Calculated properties

BiWO4 (space group Cmcm)
functional: r²SCAN+U
formation energy from the elements: -1.86 eV per atom